Calculated properties

Crystal  System  Functional  Remark  Result
hydroxylated α-Al2O3(1-102), with 4.1 terminal OH and 4.1 bridging OH per nm², after adsorbing 0.8 HCl per nm²  surface unit cell of 1.22 nm²  r2SCAN+rVV10  the starting surface has a lower form  ⟨q_Bader⟩, added H, CN_O = 1 0.66 e; mean H-O bond distance for added H coordinated to 1 O 1.014 Å
W(110) surface carrying 10.6 adsorbed bromine atoms per nm², with no termination before adsorption  surface unit cell of 0.85 nm²  r2SCAN+rVV10  -  ⟨q_Bader⟩, added Br, CN_W = 3 -0.41 e; mean Br-W bond distance for added Br coordinated to 3 W 2.601 Å
HBr-adsorbed anatase TiO2(001) (3.1 HBr/nm², initially bare)  surface unit cell of 1.28 nm²  r2SCAN+rVV10  a rebuilt layer, which a real surface needn't reach; the starting surface has a lower form  ⟨q_Bader⟩, added Br, CN_Ti = 1 -0.54 e; mean Br-Ti bond distance for added Br coordinated to 1 Ti 2.448 Å
(111) surface of CoSi2, terminated by a Si-Co-Si trilayer and initially bare, after adsorbing 24.6 O per square nanometre  surface unit cell of 1.10 nm²  r2SCAN+rVV10  a rebuilt layer, which a real surface needn't reach; the slab may be too thin  ⟨q_Bader⟩, added O, CN_Si = 2 -1.67 e; mean O-Si bond distance for added O coordinated to 2 Si 1.614 Å
Nb(110) surface carrying 9.8 adsorbed oxygen atoms per nm², with no termination before adsorption  surface unit cell of 0.92 nm²  r2SCAN+rVV10  -  ⟨q_Bader⟩, added O, CN_Nb = 3 -1.20 e; mean O-Nb bond distance for added O coordinated to 3 Nb 2.040 Å
N-adsorbed NiSi(010) (0.9 atoms/nm² on the bare surface, Pnma setting with b shortest)  surface unit cell of 1.13 nm²  r2SCAN+rVV10  a rebuilt layer, which a real surface needn't reach; the starting surface has a lower form  avg. Bader charge, added N bonded to 2 Ni and 2 Si -2.01 e; mean Ni–N bond length for added N bonded to 2 Ni and 2 Si 2.113 Å; mean nitrogen–silicon bond length for newly added nitrogen bonded to 2 nickel and 2 silicon 1.738 Å
Pd(111) surface carrying 30.5 adsorbed fluorine atoms per nm², with no termination before adsorption  surface unit cell of 0.79 nm²  r2SCAN+rVV10  a rebuilt layer, which a real surface needn't reach; its electronic state is in doubt; r2SCAN+rVV10's magnetism here may be an artefact  ⟨q_Bader⟩, added F, CN_Pd = 2 -0.59 e; mean F-Pd bond distance for added F coordinated to 2 Pd 2.019 Å
Al(100) surface carrying 0.8 adsorbed sulfur atoms per nm², with no termination before adsorption  surface unit cell of 1.27 nm²  r2SCAN+rVV10  -  ⟨q_Bader⟩, added S, CN_Al = 3 -1.60 e; mean S-Al bond distance for added S coordinated to 3 Al 2.367 Å
Ge(111), with one H on each top Ge atom, after adsorbing 4.8 H per nm²  1.25 nm² cell  r2SCAN+rVV10  a rebuilt layer, which a real surface needn't reach  ⟨q_Bader⟩, added H, CN_Ge = 1 -0.31 e; mean H-Ge bond distance for added H coordinated to 1 Ge 1.527 Å
initially clean β-Si3N4(10-10) with 0.8 N/nm² replaced by Br (3 Br per N)  surface unit cell of 1.32 nm²  r2SCAN+rVV10  a rebuilt layer, which a real surface needn't reach  ⟨q_Bader⟩, added Br, CN_Si = 1 -0.72 e; mean Br-Si bond distance for added Br coordinated to 1 Si 2.203 Å
clean bixbyite Y2O3(111) with 1.5 O/nm² exchanged for S  surface unit cell of 1.94 nm²  r2SCAN+rVV10  -  ⟨q_Bader⟩, added S, CN_Y = 3 -1.38 e; mean S-Y bond distance for added S coordinated to 3 Y 2.678 Å
initially bare m-WO3(001) after adsorption of 5.5 HF/nm²  surface unit cell of 1.08 nm²  r2SCAN+rVV10  -  ⟨q_Bader⟩, added H, CN_O = 1 0.68 e; mean H-O bond distance for added H coordinated to 1 O 1.011 Å
Ir(100) surface carrying 6.8 adsorbed sulfur atoms per nm², with no termination before adsorption  surface unit cell of 1.18 nm²  r2SCAN+rVV10  -  ⟨q_Bader⟩, added S, CN_Ir = 4 -0.30 e; mean S-Ir bond distance for added S coordinated to 4 Ir 2.387 Å
TiO2-terminated tetragonal SrTiO3(001), initially clean, with 5.0 HCl nm⁻² adsorbed  surface unit cell of 1.21 nm²  r2SCAN+rVV10  a rebuilt layer, which a real surface needn't reach  ⟨q_Bader⟩, added H, CN_O = 1 0.62 e; mean H-O bond distance for added H coordinated to 1 O 0.976 Å
H-terminated diamond(100)-(2×1), one H per dimer atom, after adsorption of 1.0 HF per nm²  surface unit cell of 1.01 nm²  r2SCAN+rVV10  a rebuilt layer, which a real surface needn't reach  ⟨q_Bader⟩, added F, CN_C = 1 -0.69 e; mean F-C bond distance for added F coordinated to 1 C 1.401 Å
4H-SiC(000-1):H (1 ML H on the top C layer) after substitution of 9.2 H nm⁻² by I  surface unit cell of 0.98 nm²  r2SCAN+rVV10  on the hexagonally stacked one of this polytype's two terraces; this coverage is unstable against its neighbours, or a lower structure was missed  ⟨q_Bader⟩, added I, CN_C = 1 0.07 e; mean I-C bond distance for added I coordinated to 1 C 2.235 Å